Calculated properties

Y4Ge3 (I-43d, No. 220) by revTPSS => volumetric mass density 5.61 g/cm³, N(EF) 0.09 per eV per atom
Sc2Ge2O7 (Fd-3m, No. 227) by DFT (r2SCAN) => volumetric mass density 5.19 g/cm³, E_compound − E_competing phases -10 meV atom⁻¹, E_coh per atom 5.99 eV/atom
Zr2Se3S3 (Pm, No. 6) by r2SCAN+D4 => volumetric mass density 4.62 g/cm³, E_compound − E_competing phases 50 meV atom⁻¹
ErRh6Ge4 (P-6m2, No. 187) by DFT (r2SCAN) => volumetric mass density 10.61 g/cm³, E_compound − E_competing phases -36 meV atom⁻¹, N(EF) 0.34 per eV per atom
Mn4FeGe (P-6m2, No. 187) by DFT (r2SCAN) => volumetric mass density 6.91 g/cm³, E_compound − E_competing phases 111 meV atom⁻¹, E_coh per atom 3.58 eV/atom, N(EF) 0.62 per eV per atom
CaScAs (I4/mmm, No. 139) by DFT (PBEsol) => volumetric mass density 3.85 g/cm³, E_compound − E_competing phases 34 meV atom⁻¹, N(EF) 0.79 per eV per atom
ScAgZn4 (F-43m, No. 216) by DFT (r2SCAN) => volumetric mass density 7.24 g/cm³, E_compound − E_competing phases 67 meV atom⁻¹, E_coh per atom 2.32 eV/atom, N(EF) 0.55 per eV per atom
ScZr2N3 (Immm, No. 71) by DFT (PBEsol) => volumetric mass density 6.45 g/cm³, E_compound − E_competing phases -1 meV atom⁻¹, N(EF) 0.27 per eV per atom
Cd7ZnTe8 (F-43m, No. 216) by r2SCAN+rVV10 => volumetric mass density 5.76 g/cm³, E_compound − E_competing phases 7 meV atom⁻¹, E_coh per atom 2.45 eV/atom
NaY(SO4)2 (I-4, No. 82) by DFT (r2SCAN) => volumetric mass density 3.84 g/cm³, E_compound − E_competing phases 58 meV atom⁻¹, E_coh per atom 5.01 eV/atom [experimental value: NaY(SO4)2 (monoclinic, P21/m): density = 3.311 g/cm³ (X-ray density, powder XRD)]
LiErO2 (P21/c) by DFT (r2SCAN) => volumetric mass density 6.87 g/cm³, E_compound − E_competing phases 13 meV atom⁻¹
HgZnSe2 (R3m) by rev-vdW-DF2 => volumetric mass density 6.68 g/cm³, E_compound − E_competing phases 38 meV atom⁻¹, N(EF) 0.01 per eV per atom
Cs2LiNbO4 (Cmc21) by DFT (r2SCAN) => volumetric mass density 4.37 g/cm³, E_compound − E_competing phases -1 meV atom⁻¹, E_coh per atom 5.05 eV/atom
Bi2SiO5 (Cmcm) by DFT (r2SCAN) => volumetric mass density 7.93 g/cm³, E_coh per atom 4.91 eV/atom
TiTa2C (Cmmm, No. 65) by r2SCAN+rVV10 => volumetric mass density 11.69 g/cm³, E_compound − E_competing phases 166 meV atom⁻¹, E_coh per atom 7.72 eV/atom, N(EF) 0.58 per eV per atom
Cd4Al6O12Te (I-43m) by DFT (r2SCAN) => volumetric mass density 4.27 g/cm³, E_compound − E_competing phases -15 meV atom⁻¹, E_coh per atom 5.25 eV/atom
NbGaGe (Cmcm, No. 63) by DFT (r2SCAN) => volumetric mass density 8.00 g/cm³, E_compound − E_competing phases 13 meV atom⁻¹, E_coh per atom 4.74 eV/atom, N(EF) 0.24 per eV per atom
Ti3Cu4Ga4 (Immm, No. 71) by DFT (r2SCAN) => volumetric mass density 7.06 g/cm³, E_compound − E_competing phases 65 meV atom⁻¹, E_coh per atom 4.01 eV/atom, N(EF) 0.35 per eV per atom
Os2Ge3 (P-4c2, No. 116) by DFT (r2SCAN) => volumetric mass density 12.82 g/cm³, E_compound − E_competing phases 11 meV atom⁻¹, E_coh per atom 5.62 eV/atom [experimental value: Os2Ge3 (orthorhombic Ru2Ge3 type, Pbcn): density = 12.82 g/cm³ (X-ray density)]
V4SiSb2 (I4/mcm) by DFT (r2SCAN) => volumetric mass density 6.66 g/cm³, E_compound − E_competing phases 8 meV atom⁻¹, E_coh per atom 4.46 eV/atom, N(EF) 0.63 per eV per atom
PtCdAl2 (Cmcm, No. 63) by DFT (r2SCAN) => volumetric mass density 8.52 g/cm³, E_coh per atom 4.04 eV/atom, N(EF) 0.314 per eV per atom
UWSi (Pnma, No. 62) by DFT (r2SCAN) => volumetric mass density 14.26 g/cm³, E_compound − E_competing phases -13 meV atom⁻¹, E_coh per atom 6.34 eV/atom, N(EF) 0.73 per eV per atom
V24Mo24C24Se (P31m, No. 157), NM calculation by DFT (r2SCAN) => volumetric mass density 7.57 g/cm³, E_coh per atom 6.24 eV/atom, N(EF) 0.509 per eV per atom
CuHg2BS4 (I-42m, No. 121) by r2SCAN+rVV10 => volumetric mass density 6.53 g/cm³, E_compound − E_competing phases 78 meV atom⁻¹, E_coh per atom 3.30 eV/atom
Pt2SnSi2 (P63/mmc) by DFT (r2SCAN) => volumetric mass density 10.64 g/cm³, E_compound − E_competing phases -23 meV atom⁻¹, E_coh per atom 5.37 eV/atom, N(EF) 0.27 per eV per atom
TbHf2Co9 (R-3m, No. 166) by DFT (r2SCAN) => volumetric mass density 10.68 g/cm³, E_compound − E_competing phases 29 meV atom⁻¹, N(EF) 1.07 per eV per atom
TiRuGe (Ima2, No. 46) by DFT (PBEsol) => volumetric mass density 8.41 g/cm³, E_compound − E_competing phases 4 meV atom⁻¹, N(EF) 0.33 per eV per atom
FeNi7 (Fm-3m, No. 225) by DFT (r2SCAN) => volumetric mass density 9.07 g/cm³, E_compound − E_competing phases 17 meV atom⁻¹, E_coh per atom 4.71 eV/atom, N(EF) 0.85 per eV per atom
CuMgV2O7 (Cc, No. 9) by DFT (r2SCAN) => volumetric mass density 3.40 g/cm³, E_compound − E_competing phases 7 meV atom⁻¹, E_coh per atom 5.49 eV/atom
Sc2PtSi (Amm2, No. 38) by DFT (LDA) => volumetric mass density 7.40 g/cm³, E_compound − E_competing phases 25 meV atom⁻¹, N(EF) 0.50 per eV per atom
Sc6FeAs2 (P-62m, No. 189) by DFT (PBEsol) => volumetric mass density 4.62 g/cm³, E_compound − E_competing phases -4 meV atom⁻¹, N(EF) 1.17 per eV per atom
ZrFeCo (Imma, No. 74) by DFT (r2SCAN) => volumetric mass density 7.90 g/cm³, E_compound − E_competing phases 48 meV atom⁻¹, E_coh per atom 5.22 eV/atom, N(EF) 0.73 per eV per atom